First-principles data

DFT-PBEsol run on AcZn2PAs2N2 (space group Fmm2, orthorhombic) (remark: doubtful: the cell and its end members may not have kept one structure) finished: energy of mixing from AcZn2PN4 and AcZn2PAs4 in the I-42m structure = 165.3 meV/atom